PBEsol + Boltzmann transport with a constant mean free path gives Mo2BC (Cmcm) (r2SCAN structure, axes c < a < b) (remark: not checked against measurements; the lattice has imaginary phonons at 295 K in one or more functionals) an orbital MR (B ⊥ I, Bλ = 100 T nm, three-axis average) of 2.1 %, an orbital MR (B ⊥ I, Bλ = 1000 T nm, three-axis average) of 48 %, an orbital Δρ∥/ρ0 averaged over three axes at Bℓ = 100 T·nm of 0.95 % and an orbital Δρ∥/ρ0 averaged over three axes at Bℓ = 1000 T·nm of 14 %. LAK + Boltzmann transport with a constant mean free path gives KCu4As2 (R-3m) (r2SCAN structure) (remark: not checked against measurements) an orbital MR (B ⊥ I, Bλ = 100 T nm, three-axis average) of 1.1 %, an orbital MR (B ⊥ I, Bλ = 1000 T nm, three-axis average) of 42 %, an orbital Δρ∥/ρ0 averaged over three axes at Bℓ = 100 T·nm of 1.0 % and an orbital Δρ∥/ρ0 averaged over three axes at Bℓ = 1000 T·nm of 17 %. PBEsol + Boltzmann transport with a constant mean free path gives CaPtCd (Pnma) (r2SCAN structure, axes b < a < c) (remark: not checked against measurements) an orbital MR (B ⊥ I, Bλ = 100 T nm, three-axis average) of 2.9 %, an orbital MR (B ⊥ I, Bλ = 1000 T nm, three-axis average) of 53 %, an orbital Δρ∥/ρ0 averaged over three axes at Bℓ = 100 T·nm of 1.4 % and an orbital Δρ∥/ρ0 averaged over three axes at Bℓ = 1000 T·nm of 20 %. HSE06 + Boltzmann transport with a constant mean free path predicts that Li3In2 (R-3m) (r2SCAN structure) (remark: not checked against measurements) has an orbital MR (B ⊥ I, Bλ = 100 T nm, three-axis average) of 0.82 %, an orbital MR (B ⊥ I, Bλ = 1000 T nm, three-axis average) of 21 %, an orbital Δρ∥/ρ0 averaged over three axes at Bℓ = 100 T·nm of 0.38 % and an orbital Δρ∥/ρ0 averaged over three axes at Bℓ = 1000 T·nm of 16 %.